formula & functional & remark & result \\
\hline
amorphous Si33Ge32S35 & r2SCAN+rVV10 & a learned potential made the glass & density d 3.10 g/cc \\
a-S$_{0.84}$Sb$_{0.16}$ & r2SCAN+rVV10 & a learned potential made the glass & density d 2.83 g/cc \\
a-Si$_{0.54}$Li$_{0.3}$Al$_{0.16}$O$_{1.47}$ & r2SCAN+rVV10 & a learned potential made the glass & density d 2.39 g/cc \\
amorphous silicon aluminum oxynitride (Si$_{0.73}$Al$_{0.27}$O$_{1.333}$N$_{0.354}$) & r2SCAN+rVV10 & a learned potential made the glass & density d 2.62 g/cc \\
amorphous silicon aluminum oxynitride (Si$_{0.85}$Al$_{0.15}$O$_{1.172}$N$_{0.502}$) & a learned potential & - & volumetric mass density 2.590 g/cc; total atomic number density 77.665 atoms/nm³; average cation coordination 4.012 \\
amorphous silicon yttrium oxynitride (Si$_{0.94}$Y$_{0.06}$O$_{1.047}$N$_{0.615}$) & a learned potential & - & volumetric mass density 2.789 g/cc; total atomic number density 78.319 atoms/nm³; average cation coordination 4.119 \\
Fe$_{0.56}$Co$_{0.27}$B$_{0.17}$ metallic glass & r2SCAN meta-GGA & a learned potential made the glass & density d 7.69 g/cc \\
amorphous Si87La13 oxide & a learned potential & - & volumetric mass density 2.733 g/cc; total atomic number density 65.701 atoms/nm³; average cation coordination 4.304 \\